First-principles data

* half-Heusler MgCuSn, (110) surface, t_film = 6.5 Å: GGA-PBEsol work function 4.21 eV
* MnPd₂Li (space group Fm-3m, No. 225), (110) surface, t_film = 4.3 Å: GGA-PBEsol work function 4.22 eV
* ordered Hf₀.₅Ti₀.₅Si, (010) film, around 10 Å in thickness, indices relative to the ordered structure's axes: GGA-PBE work function 3.94 eV
* PtNiSi (space group P3m1, No. 156), (11-20) surface, t_film = 3.9 Å: RPBE work function 4.68 eV